Simulation summary

crystal & space group & case & method & ionization potential [eV] \\
\hline
K2NiF4-type ZrBa$_2$O$_4$(110) surface & - & terminated by half a layer of O over Ba$_2$ZrO$_2$, from the bulk band edges & DFT (r2SCAN) & 5.43 \\
MgNa$_3$HP$_2$O$_8$(010) surface & P$\bar{1}$ & terminated by half a layer of NaMg over 2 O, from the bulk band edges & hybrid DFT (HSE06) & 6.88 \\